Computed values

Compound, Space group, Method, Inversion energy by r2SCAN (negative if inverted) [eV]
B6C, R-3m, r2SCAN with spin-orbit coupling, 0.00
LiAlTi2N4, P2/m, r2SCAN with spin-orbit coupling, 0.15
hexagonal BaZrSe3, P63/mmc, r2SCAN with spin-orbit coupling, -0.03
Ir3Ge7, Im-3m, r2SCAN with spin-orbit coupling, -0.26
TlSbTe2, R-3m, r2SCAN with spin-orbit coupling, -0.04
GeSe, R-3m, r2SCAN with spin-orbit coupling, 0.33